DFT results

| Compound | Case | Functional | Remark | Smallest bonded Si–O distance [Å] | max. Si-O bond distance [Å] | Si(surface)-S(adsorbate) bond distance [Å] |
|---|---|---|---|---|---|---|
| amorphous SiO2 after drying, with 1.4 free OH/nm² and exposed, strained Si centers | surface Si atom (bonded to 4 O, and to S of the adsorbate; 1.5 Å below the adsorbate-free surface's top heavy atom) beside intact adsorbed PhSH, 0.69 nm⁻² coverage | r2SCAN+rVV10 | one small patch, and a learned potential made the glass; the surface is metastable, as it has a lower form | 1.68 | 1.73 | 2.35 |